Simulation summary

With transition-state theory on RPBE//r²SCAN+rVV10, we obtain for the reaction GaCl3(g) → GaCl2* + Cl* (dissociative adsorption) at the two atoms of one dimer (bare Si and bare Si) on otherwise Cl-saturated Si(001)(2×1) (2.36 nm² cell) (remark: r2SCAN+rVV10 missed its lab check on barriers; the saddle may be that of another motion) a base-10 logarithm of the per-site rate (s⁻¹, per free site) of barrier crossing from the gas at 1 Torr and 600 °C of -0.1, a base-10 logarithm of the per-site rate (s⁻¹, per free site) of barrier crossing from the gas at 1 Torr and 800 °C of 0.3 and a base-10 logarithm of the per-site rate (s⁻¹, per free site) of barrier crossing from the gas at 1 Torr and 1000 °C of 0.5.

With transition-state theory on RPBE//r²SCAN+rVV10, we obtain for the reaction O-TaCl4* + Si2H6 → O-TaHCl3* + SiH2(SiH3)Cl (ligand swap with a co-reactant; following O-H* + TaCl5 → O-TaCl4* + HCl; the grafted Ta is bonded to one O and one OH of the surface) on alpha-cristobalite SiO2 (101) surface, single silanol coverage 4.9 /nm² (1.63 nm² cell) (remark: not checked against measurements) a base-10 logarithm of the per-site rate (s⁻¹, per free site) of barrier crossing from the gas at 1 Torr and 100 °C of -12.7, a base-10 logarithm of the per-site rate (s⁻¹, per free site) of barrier crossing from the gas at 1 Torr and 200 °C of -9.7, a base-10 logarithm of the per-site rate (s⁻¹, per free site) of barrier crossing from the gas at 1 Torr and 300 °C of -7.6 and a base-10 logarithm of the per-site rate (s⁻¹, per free site) of barrier crossing from the gas at 1 Torr and 400 °C of -6.2.

With transition-state theory on ωB97M-V//r²SCAN+rVV10, we obtain for the reaction SiCl2(g) + Cl* → SiCl3* (insertion in a surface bond) at a surface Si atom on Cl-covered Si0.5Ge0.5(001)-(2×1) under −2.0% epitaxial strain, commensurate with Si (2.36 nm² cell) (remark: not checked against measurements; one random arrangement of the alloy) a base-10 logarithm of the per-site rate (s⁻¹, per free site) of barrier crossing from the gas at 1 Torr and 400 °C of -1.0, a base-10 logarithm of the per-site rate (s⁻¹, per free site) of barrier crossing from the gas at 1 Torr and 600 °C of -0.4, a base-10 logarithm of the per-site rate (s⁻¹, per free site) of barrier crossing from the gas at 1 Torr and 800 °C of -0.1, a base-10 logarithm of the per-site rate (s⁻¹, per free site) of barrier crossing from the gas at 1 Torr and 1000 °C of 0.2, a log10(k/s⁻¹) from the adsorbed state at 400 °C of 7.7 and a log10(k/s⁻¹) from the adsorbed state at 600 °C of 8.6.

With transition-state theory on HSE06-D3(BJ)//r²SCAN+rVV10, we obtain for the reaction Si3H8(g) → Si2H5* + SiH3* (dissociative adsorption) at two bonded surface atoms (bare Ge and bare Ge) on H-terminated Ge(110) except at the reaction site (1.36 nm² cell) (remark: r2SCAN+rVV10 missed its lab check on barriers) a base-10 logarithm of the per-site rate (s⁻¹, per free site) of barrier crossing from the gas at 1 Torr and 300 °C of -0.5, a base-10 logarithm of the per-site rate (s⁻¹, per free site) of barrier crossing from the gas at 1 Torr and 400 °C of -0.4, a base-10 logarithm of the per-site rate (s⁻¹, per free site) of barrier crossing from the gas at 1 Torr and 500 °C of -0.3, a log10(k/s⁻¹) from the adsorbed state at 300 °C of 5.1, a log10(k/s⁻¹) from the adsorbed state at 400 °C of 6.1 and a log10(k/s⁻¹) from the adsorbed state at 500 °C of 6.8.